When a Ga atom (bonded to 4 O at 1.80 to 1.89 Å) in a-InGaZnO4 model prepared by cooling at 3 K/ps (defect-free, quenched sample 5) is calculated with LAK on r2SCAN geometries (remark: such values missed their lab check; a learned potential made the glass), the gallium-71 quadrupolar coupling C_Q is 16.4 MHz.